[r2SCAN] B4 Ir4 Pr1 [#86]: density ρ = 13.52 g cm⁻³, energy above the convex hull of competing phases = -31 meV/atom, electronic DOS g(E_F) = 0.26 per eV per atom
[r2SCAN] Ba2 Cu13 Sc2 [#164]: magnetization M = 0.00 μB/atom